{"formula": "Pd3TeS2Se3", "sg": "P3m1", "xc": "HSE06+D3(BJ)", "density of states within about 0.2 eV of the Fermi level [states/eV per atom]": 0.324}
{"formula": "MoVSb4", "sg": "Cm", "xc": "OFR2", "density of states within about 0.2 eV of the Fermi level [states/eV per atom]": 0.508}
{"formula": "NiAl2Si", "sg": "P6_3/mmc", "case": "at the lattice parameters of Mg2NiSi", "xc": "r2SCAN+rVV10", "density of states within about 0.2 eV of the Fermi level [states/eV per atom]": 0.636}
{"formula": "NiRhCaGe2", "sg": "I-4m2", "case": "at the lattice parameters of CaRhNiSi2", "xc": "PBEsol", "density of states within about 0.2 eV of the Fermi level [states/eV per atom]": 0.576}
{"formula": "NiRu2W", "sg": "P4/mmm", "case": "[001] axis strained uniaxially by -2%", "xc": "WC", "density of states within about 0.2 eV of the Fermi level [states/eV per atom]": 0.586, "mean Fermi velocity [10⁵ m/s]": 4.582}
{"formula": "Al6CuBa", "sg": "P4/mmm", "xc": "SOGGA", "density of states within about 0.2 eV of the Fermi level [states/eV per atom]": 0.270}
{"formula": "Zn2CuGe", "sg": "Pmm2", "xc": "optB88-vdW", "density of states within about 0.2 eV of the Fermi level [states/eV per atom]": 0.306, "mean Fermi velocity [10⁵ m/s]": 9.426}
{"formula": "WC2", "sg": "R-3m", "xc": "r2SCAN+SOC", "density of states within about 0.2 eV of the Fermi level [states/eV per atom]": 0.212}
{"formula": "Zr2BTe", "sg": "R-3m", "xc": "SCAN", "density of states within about 0.2 eV of the Fermi level [states/eV per atom]": 0.419, "mean Fermi velocity [10⁵ m/s]": 5.080}
{"formula": "CoRuTa", "sg": "P6_3/mmc", "case": "[0001] axis strained uniaxially by +1.5%", "xc": "MS2", "density of states within about 0.2 eV of the Fermi level [states/eV per atom]": 0.585}
{"formula": "Cu2AgAu", "sg": "I4/mmm", "xc": "r2SCAN", "density of states within about 0.2 eV of the Fermi level [states/eV per atom]": 0.277, "mean Fermi velocity [10⁵ m/s]": 11.69, "Drude plasma energy (mean over directions) [eV]": 8.515, "Drude plasma energy (in the basal plane) [eV]": 8.478, "Drude plasma energy (along c) [eV]": 8.590, "resistivity times mean free path, ρλ (mean over directions) [10⁻¹⁶ Ω m²]": 8.288}
{"formula": "AgCuAl2", "sg": "I-4m2", "xc": "PBEsol", "density of states within about 0.2 eV of the Fermi level [states/eV per atom]": 0.365, "mean Fermi velocity [10⁵ m/s]": 8.847, "Drude plasma energy (mean over directions) [eV]": 7.988, "Drude plasma energy (in the basal plane) [eV]": 8.264, "Drude plasma energy (along c) [eV]": 7.407, "resistivity times mean free path, ρλ (mean over directions) [10⁻¹⁶ Ω m²]": 8.074}
{"formula": "MgNiPtZn", "sg": "F-43m", "xc": "PBEsol+SOC", "density of states within about 0.2 eV of the Fermi level [states/eV per atom]": 0.477}
{"formula": "Ga2Cu4Y", "sg": "I4/mmm", "xc": "TM", "density of states within about 0.2 eV of the Fermi level [states/eV per atom]": 0.344}
{"formula": "Pt2HfSe4Te2", "sg": "P-3m1", "xc": "optB88-vdW", "remark": "doubtful", "density of states within about 0.2 eV of the Fermi level [states/eV per atom]": 0.328}
{"formula": "HfCuIn", "sg": "Immm", "xc": "r2SCAN+SOC", "density of states within about 0.2 eV of the Fermi level [states/eV per atom]": 0.675}
{"formula": "AlRhPd2", "sg": "P4/mmm", "xc": "optB86b-vdW", "density of states within about 0.2 eV of the Fermi level [states/eV per atom]": 0.946, "mean Fermi velocity [10⁵ m/s]": 3.721}
{"formula": "ordered Ta0.5Nb0.5Ni", "sg": "P4/mmm", "case": "at the lattice parameters of TaNbRu2", "xc": "PBEsol", "density of states within about 0.2 eV of the Fermi level [states/eV per atom]": 1.489, "mean Fermi velocity [10⁵ m/s]": 2.629}
{"formula": "Ta2NbWSe6", "sg": "R3", "xc": "HSE06", "density of states within about 0.2 eV of the Fermi level [states/eV per atom]": 0.538}
{"formula": "ordered Zr0.2Ti0.8C", "sg": "I4/m", "case": "at the lattice parameters of TaTi4C5", "xc": "HSE06", "density of states within about 0.2 eV of the Fermi level [states/eV per atom]": 0.099}
{"formula": "AlY4Mg3", "sg": "P4/mmm", "xc": "HSE06", "density of states within about 0.2 eV of the Fermi level [states/eV per atom]": 0.646}
{"formula": "ordered VMo0.75W0.25", "sg": "Fmmm", "xc": "rev-vdW-DF2", "density of states within about 0.2 eV of the Fermi level [states/eV per atom]": 0.911}
{"formula": "YbHgSn", "sg": "P63mc", "xc": "r2SCAN", "remark": "doubtful: two programs disagree under PBEsol", "density of states within about 0.2 eV of the Fermi level [states/eV per atom]": 0.569}
{"formula": "CaGa2Si2", "sg": "P63/mmc", "case": "on the lattice of CaAl2Si2", "xc": "MS0", "remark": "doubtful", "density of states within about 0.2 eV of the Fermi level [states/eV per atom]": 0.202}